crystal & case & functional & remark & result \\
\hline
reaction Al(Me-amd)(CH3)* → Al(CH3)* + Me-amd* on Ru(0001) & Me-amd: N,N'-dimethylacetamidinate & harmonic transition-state theory on optB88-vdW//rev-vdW-DF2 & the same calculation in rev-vdW-DF2 missed its lab check on barriers & log10 of the forward rate constant in s⁻¹ (200 °C) 9.5; log10 of the forward rate constant in s⁻¹ (300 °C) 10.2; log10 of the forward rate constant in s⁻¹ (400 °C) 10.8; log10 of the backward rate constant in s⁻¹ (300 °C, per site at unit coverages) 9.7 \\
SiHF3* → SiHF2* + F* on Mo(111) & - & harmonic transition-state theory on optB88-vdW//rev-vdW-DF2 & the same calculation in rev-vdW-DF2 missed its lab check on barriers; it probably has a faster way to split; the saddle is mainly another motion than the bond's breaking & log10 of the forward rate constant in s⁻¹ (200 °C) 10.6; log10 of the forward rate constant in s⁻¹ (300 °C) 10.9; log10 of the forward rate constant in s⁻¹ (400 °C) 11.1; log10 of the backward rate constant in s⁻¹ (300 °C, per site at unit coverages) -2.6; log10 of the reaction probability per collision from the gas (300 °C) -1.3 \\
the reaction SiH2CH2CHCH2* → SiHCH2CHCH2* + H* on Si-terminated IrSi(011) (axes b < a < c) & - & harmonic transition-state theory on RPBE//rev-vdW-DF2 & - & log10 of the forward rate constant in s⁻¹ (200 °C) 10.4; log10 of the forward rate constant in s⁻¹ (300 °C) 10.9; log10 of the forward rate constant in s⁻¹ (400 °C) 11.3; log10 of the backward rate constant in s⁻¹ (300 °C, per site at unit coverages) 9.4 \\
dissociation step *Ti(NH)F → *TiF + *NH on the (100) facet of TiN terminated by both N and Ti & - & harmonic transition-state theory on r2SCAN+rVV10//rev-vdW-DF2 & the same calculation in rev-vdW-DF2 missed its lab check on barriers & log10 of the forward rate constant in s⁻¹ (200 °C) -18.0; log10 of the forward rate constant in s⁻¹ (300 °C) -12.6; log10 of the forward rate constant in s⁻¹ (400 °C) -8.8; log10 of the backward rate constant in s⁻¹ (300 °C, per site at unit coverages) 8.9 \\
the reaction AlI3* + CuCl* → AlClI3* + Cu* on Al-terminated θ-CuAl2(001) & - & harmonic transition-state theory on rev-vdW-DF2 & this method missed its lab check on barriers; further bonds break past the saddle & log10 of the forward rate constant in s⁻¹ (200 °C, per site at unit coverages) 10.5; log10 of the forward rate constant in s⁻¹ (300 °C, per site at unit coverages) 11.0; log10 of the forward rate constant in s⁻¹ (400 °C, per site at unit coverages) 11.3 \\
reaction TaI* + H* → Ta* + HI* on N-terminated ε-TaN(10-11) & - & harmonic transition-state theory on RPBE//rev-vdW-DF2 & no saddle, and the path may rise further & log10 of the forward rate constant in s⁻¹ (200 °C, per site at unit coverages) -23.3; log10 of the forward rate constant in s⁻¹ (300 °C, per site at unit coverages) -16.8; log10 of the forward rate constant in s⁻¹ (400 °C, per site at unit coverages) -12.1; log10 of the backward rate constant in s⁻¹ (300 °C, per site at unit coverages) 8.9 \\
H transfer from adsorbed CH3NH2 to the Si/Ti-terminated C54-TiSi2(131) surface (unit cell with a < b < c) to give CH3NH* and H* & - & harmonic transition-state theory on optB88-vdW//rev-vdW-DF2 & the same calculation in rev-vdW-DF2 missed its lab check on barriers & log10 of the forward rate constant in s⁻¹ (200 °C) 4.3; log10 of the forward rate constant in s⁻¹ (300 °C) 5.8; log10 of the forward rate constant in s⁻¹ (400 °C) 6.8; log10 of the backward rate constant in s⁻¹ (300 °C, per site at unit coverages) 6.3; log10 of the reaction probability per collision from the gas (300 °C) 0.0 \\
reaction RuCl* + H* → Ru* + HCl* on Ru/Si-terminated CsCl-type RuSi(110) & - & harmonic transition-state theory on r2SCAN+rVV10//rev-vdW-DF2 & the same calculation in rev-vdW-DF2 missed its lab check on barriers & log10 of the forward rate constant in s⁻¹ (200 °C, per site at unit coverages) -2.4; log10 of the forward rate constant in s⁻¹ (300 °C, per site at unit coverages) 0.4; log10 of the forward rate constant in s⁻¹ (400 °C, per site at unit coverages) 2.3; log10 of the backward rate constant in s⁻¹ (300 °C, per site at unit coverages) 12.5 \\
surface reaction CHNH_ads → CH_ads + NH_ads over Cu(111) & - & harmonic transition-state theory on rev-vdW-DF2 & this method missed its lab check on barriers & log10 of the forward rate constant in s⁻¹ (200 °C) -3.2; log10 of the forward rate constant in s⁻¹ (300 °C) -0.5; log10 of the forward rate constant in s⁻¹ (400 °C) 1.4; log10 of the backward rate constant in s⁻¹ (300 °C, per site at unit coverages) 6.5 \\
SiHN(C(CH3)(NCH(CH3)2))(CH(CH3)2)* → iPr-amd* + SiH* on the Si-terminated CoSi2(111) surface & iPr-amd: N,N'-diisopropylacetamidinate & harmonic transition-state theory on optB88-vdW//rev-vdW-DF2 & the same calculation in rev-vdW-DF2 missed its lab check on barriers & log10 of the forward rate constant in s⁻¹ (200 °C) 1.7; log10 of the forward rate constant in s⁻¹ (300 °C) 3.7; log10 of the forward rate constant in s⁻¹ (400 °C) 5.1; log10 of the backward rate constant in s⁻¹ (300 °C, per site at unit coverages) 5.2 \\
bond-breaking step that turns adsorbed CH3C(N)NH2 into adsorbed CH3C(N)NH plus hydrogen adatom on Al/Co-terminated CoAl(110) & - & harmonic transition-state theory on r2SCAN+rVV10//rev-vdW-DF2 & the same calculation in rev-vdW-DF2 missed its lab check on barriers; the slab's lower magnetic state isn't used & log10 of the forward rate constant in s⁻¹ (200 °C) 4.1; log10 of the forward rate constant in s⁻¹ (300 °C) 5.7; log10 of the forward rate constant in s⁻¹ (400 °C) 6.9; log10 of the backward rate constant in s⁻¹ (300 °C, per site at unit coverages) 0.1 \\
COOH* → CO* + OH* over the Si-terminated (011) facet of PtSi (b < a < c) & - & harmonic transition-state theory on rev-vdW-DF2 & this method missed its lab check on barriers & log10 of the forward rate constant in s⁻¹ (200 °C) 6.1; log10 of the forward rate constant in s⁻¹ (300 °C) 7.2; log10 of the forward rate constant in s⁻¹ (400 °C) 8.0; log10 of the backward rate constant in s⁻¹ (300 °C, per site at unit coverages) -0.8 \\
MoOCl* dissociation to MoO* and Cl* on the Mo/N termination of β-Mo2N(001) & - & harmonic transition-state theory on rev-vdW-DF2 & this method missed its lab check on barriers; the saddle has no imaginary mode on a rigid slab & log10 of the forward rate constant in s⁻¹ (200 °C) 1.8; log10 of the forward rate constant in s⁻¹ (300 °C) 3.8; log10 of the forward rate constant in s⁻¹ (400 °C) 5.2; log10 of the backward rate constant in s⁻¹ (300 °C, per site at unit coverages) 11.2 \\
W(110) surface reaction H* + Zn(C2H5)* → C2H6* + Zn* & - & harmonic transition-state theory on r2SCAN+rVV10//rev-vdW-DF2 & the same calculation in rev-vdW-DF2 missed its lab check on barriers; a lower path, on which other bonds change too, may exist & log10 of the forward rate constant in s⁻¹ (200 °C, per site at unit coverages) -3.2; log10 of the forward rate constant in s⁻¹ (300 °C, per site at unit coverages) -0.4; log10 of the forward rate constant in s⁻¹ (400 °C, per site at unit coverages) 1.6; log10 of the backward rate constant in s⁻¹ (300 °C, per site at unit coverages) 1.9 \\
cleavage of SiH3N(CH3)2* into N(CH3)2* and SiH3* on MnP-type RhSi(011) terminated by Si (axis convention b < a < c) & - & harmonic transition-state theory on r2SCAN+rVV10//rev-vdW-DF2 & the same calculation in rev-vdW-DF2 missed its lab check on barriers; it probably has a faster way to split & log10 of the forward rate constant in s⁻¹ (200 °C) 4.9; log10 of the forward rate constant in s⁻¹ (300 °C) 6.3; log10 of the forward rate constant in s⁻¹ (400 °C) 7.3; log10 of the backward rate constant in s⁻¹ (300 °C, per site at unit coverages) 2.8; log10 of the reaction probability per collision from the gas (300 °C) 0.0 \\
CH3C(C)O* → CH3CO* + C* on Rh(111) & - & harmonic transition-state theory on RPBE//rev-vdW-DF2 & - & log10 of the forward rate constant in s⁻¹ (200 °C) 6.3; log10 of the forward rate constant in s⁻¹ (300 °C) 7.5; log10 of the forward rate constant in s⁻¹ (400 °C) 8.3; log10 of the backward rate constant in s⁻¹ (300 °C, per site at unit coverages) 5.7 \\
BH2OCH(CH2N(CH3)2)(CH3)* → dmap* + BH2* on Ni(111) & dmap: 1-dimethylamino-2-propoxide & harmonic transition-state theory on optB88-vdW//rev-vdW-DF2 & the same calculation in rev-vdW-DF2 missed its lab check on barriers & log10 of the forward rate constant in s⁻¹ (200 °C) 1.9; log10 of the forward rate constant in s⁻¹ (300 °C) 3.8; log10 of the forward rate constant in s⁻¹ (400 °C) 5.2; log10 of the backward rate constant in s⁻¹ (300 °C, per site at unit coverages) 6.8; log10 of the reaction probability per collision from the gas (300 °C) 0.0 \\
the reaction B2* → 2 B* on Ir(211) & - & harmonic transition-state theory on r2SCAN+rVV10//rev-vdW-DF2 & the same calculation in rev-vdW-DF2 missed its lab check on barriers; the saddle has no imaginary mode on a rigid slab; the barrier may be too low, as DFT didn't follow the whole path & log10 of the forward rate constant in s⁻¹ (200 °C) 10.2; log10 of the forward rate constant in s⁻¹ (300 °C) 10.7; log10 of the forward rate constant in s⁻¹ (400 °C) 11.0; log10 of the backward rate constant in s⁻¹ (300 °C, per site at unit coverages) -1.6 \\
reaction MoOCl4* + SiH3* → MoOCl3* + SiH3Cl* on Si-terminated hexagonal MoSi2(10-11) & - & harmonic transition-state theory on RPBE//rev-vdW-DF2 & close to its periodic image, so may depend on the cell's size; only an estimate, as no saddle converged; further bonds break past the saddle & log10 of the forward rate constant in s⁻¹ (200 °C, per site at unit coverages) -5.9; log10 of the forward rate constant in s⁻¹ (300 °C, per site at unit coverages) -2.7; log10 of the forward rate constant in s⁻¹ (400 °C, per site at unit coverages) -0.4; log10 of the backward rate constant in s⁻¹ (300 °C, per site at unit coverages) -6.1 \\
dissociation of Al(CH3CH(CH2)CH3)2(Me-amd)* into Al(CH3CH(CH2)CH3)2* and Me-amd* on Al/Ir-terminated IrAl(110) & Me-amd: N,N'-dimethylacetamidinate & harmonic transition-state theory on r2SCAN+rVV10//rev-vdW-DF2 & the same calculation in rev-vdW-DF2 missed its lab check on barriers; the saddle has no imaginary mode on a rigid slab & log10 of the forward rate constant in s⁻¹ (200 °C) 12.2; log10 of the forward rate constant in s⁻¹ (300 °C) 12.4; log10 of the forward rate constant in s⁻¹ (400 °C) 12.6; log10 of the backward rate constant in s⁻¹ (300 °C, per site at unit coverages) 8.4; log10 of the reaction probability per collision from the gas (300 °C) 0.0 \\
the reaction Al(acac)I* → Al(acac)* + I* on Al/Sc-terminated Al3Sc(111) & acac: acetylacetonate & harmonic transition-state theory on rev-vdW-DF2 & this method missed its lab check on barriers & log10 of the forward rate constant in s⁻¹ (200 °C) 10.1; log10 of the forward rate constant in s⁻¹ (300 °C) 10.8; log10 of the forward rate constant in s⁻¹ (400 °C) 11.2; log10 of the backward rate constant in s⁻¹ (300 °C, per site at unit coverages) 10.7 \\
surface reaction SiClI* → SiI* + Cl* on the Ni-terminated δ-Ni2Si(100) surface (axes b < a < c) & - & harmonic transition-state theory on r2SCAN+rVV10//rev-vdW-DF2 & the same calculation in rev-vdW-DF2 missed its lab check on barriers; an adsorbate has partly split & log10 of the forward rate constant in s⁻¹ (200 °C) 4.5; log10 of the forward rate constant in s⁻¹ (300 °C) 5.8; log10 of the forward rate constant in s⁻¹ (400 °C) 6.8 \\
reaction CoCp2* → Co(Cp)* + (Cp)* on Co(0001) & - & harmonic transition-state theory on optB88-vdW//rev-vdW-DF2 & the same calculation in rev-vdW-DF2 missed its lab check on barriers; it probably has a faster way to split; the saddle is mainly another motion than the bond's breaking & log10 of the forward rate constant in s⁻¹ (200 °C) 1.8; log10 of the forward rate constant in s⁻¹ (300 °C) 3.6; log10 of the forward rate constant in s⁻¹ (400 °C) 4.9; log10 of the backward rate constant in s⁻¹ (300 °C, per site at unit coverages) -9.6; log10 of the reaction probability per collision from the gas (300 °C) -2.1 \\
*CH2CH → *C2H2 + *H on RuAl(100) (Al-terminated) & - & harmonic transition-state theory on optB88-vdW//rev-vdW-DF2 & the same calculation in rev-vdW-DF2 missed its lab check on barriers & log10 of the forward rate constant in s⁻¹ (200 °C) 1.9; log10 of the forward rate constant in s⁻¹ (300 °C) 3.6; log10 of the forward rate constant in s⁻¹ (400 °C) 4.8; log10 of the backward rate constant in s⁻¹ (300 °C, per site at unit coverages) 6.1 \\
reaction SiI* → I* + Si* on Si-terminated TiSi(210) (axes b < c < a) & - & harmonic transition-state theory on RPBE//rev-vdW-DF2 & - & log10 of the forward rate constant in s⁻¹ (200 °C) 11.1; log10 of the forward rate constant in s⁻¹ (300 °C) 11.3; log10 of the forward rate constant in s⁻¹ (400 °C) 11.5; log10 of the backward rate constant in s⁻¹ (300 °C, per site at unit coverages) 9.7 \\
dissociation of adsorbed SiHCl3 into SiCl3* and H* on Si-terminated t-WSi2(112) (tetragonal) & - & harmonic transition-state theory on RPBE//rev-vdW-DF2 & the reactant is unbound in this method, so this means little & log10 of the forward rate constant in s⁻¹ (200 °C) 5.7; log10 of the forward rate constant in s⁻¹ (300 °C) 6.8; log10 of the forward rate constant in s⁻¹ (400 °C) 7.6 \\
the reaction CH2CH* → CH2* + CH* on Co/Si-terminated CoSi(100) & - & harmonic transition-state theory on optB88-vdW//rev-vdW-DF2 & the same calculation in rev-vdW-DF2 missed its lab check on barriers & log10 of the forward rate constant in s⁻¹ (200 °C) -3.5; log10 of the forward rate constant in s⁻¹ (300 °C) -0.6; log10 of the forward rate constant in s⁻¹ (400 °C) 1.5; log10 of the backward rate constant in s⁻¹ (300 °C, per site at unit coverages) 4.8 \\
Al(C2H5)2 + NiCl2 → Al(C2H5)2Cl + NiCl reaction with all species adsorbed on Al/Ni-terminated NiAl(110) & - & harmonic transition-state theory on r2SCAN+rVV10//rev-vdW-DF2 & the same calculation in rev-vdW-DF2 missed its lab check on barriers; the saddle is only one stage's, and another may be higher; DFT didn't follow the whole path & log10 of the forward rate constant in s⁻¹ (200 °C, per site at unit coverages) 7.5; log10 of the forward rate constant in s⁻¹ (300 °C, per site at unit coverages) 8.2; log10 of the forward rate constant in s⁻¹ (400 °C, per site at unit coverages) 8.7; log10 of the backward rate constant in s⁻¹ (300 °C, per site at unit coverages) 9.4 \\
*AlH(CH3)Br → *Al(CH3)Br + *H on Al3Ti(110) (Al-terminated) & - & harmonic transition-state theory on r2SCAN+rVV10//rev-vdW-DF2 & the same calculation in rev-vdW-DF2 missed its lab check on barriers & log10 of the forward rate constant in s⁻¹ (200 °C) 11.4; log10 of the forward rate constant in s⁻¹ (300 °C) 11.7; log10 of the forward rate constant in s⁻¹ (400 °C) 12.0; log10 of the backward rate constant in s⁻¹ (300 °C, per site at unit coverages) 11.5; log10 of the reaction probability per collision from the gas (300 °C) 0.0 \\